{"formula": "Sn2Ge3S2Se3", "sg": "Cm", "case": "neutral S vacancy (5-fold site), 50-atom cell", "xc": "TPSSh", "remark": "doubtful", "calculated largest eigenvalue gap in the neighborhood of the Fermi level [eV]": 0.398, "calculated electronic gap between occupied and empty levels [eV]": 0.398}
{"formula": "CaPdIn₂", "sg": "Cmcm", "case": "(001) face, d_slab = 7.7 Å", "xc": "r2SCAN+SOC", "remark": "doubtful", "N(E) within ~0.2 eV of EF [states/eV per atom]": 0.590}
{"formula": "Co4Pd3", "sg": "Immm", "case": "(100) surface, 3.9 Å film", "xc": "DFT-PBEsol", "E_vac − EF [eV]": 4.61}
{"formula": "CoNi₇Si₂Ge₂", "sg": "Pm", "case": "Al on the Si site (AlSi) (next to 10 Ni), sublattice concentration 1/4", "xc": "rev-vdW-DF2", "remark": "doubtful: it includes the strain energy of another functional's geometry", "substitution energy E_sub [eV]": -0.11}
{"formula": "ordered In₀.₆₂₅Ga₀.₃₇₅P", "sg": "Cm", "case": "neutral O interstitial (Oᵢ), supercell size: 32 atoms, reference: pure elements", "xc": "DFT-PBEsol", "formation enthalpy [eV]": -1.69}
{"formula": "Mg₂Pd₃Sn", "sg": "P3̄m1", "case": "(101̄0) face, d_slab = 11.7 Å", "xc": "DFT-r2SCAN", "N(E) within ~0.2 eV of EF [states/eV per atom]": 0.355}
{"formula": "Co20Al3B6", "sg": "Fm-3m", "case": "N substituting for B, 1 in 6", "xc": "DFT-PBEsol", "cell length a [Å]": 10.31, "average distance from the impurity site to the 8 nearest atoms [Å]": 2.024, "relative change in mean atomic volume [%]": -0.520}
{"formula": "HfLi₃AuHg", "sg": "P3m1", "xc": "vdW-DF-cx", "remark": "doubtful: it includes the strain energy of another functional's geometry", "energy relative to the composition-weighted average of HfAu₄Hg and HfLi₄Hg in their C2/m forms [meV atom⁻¹]": -242.5}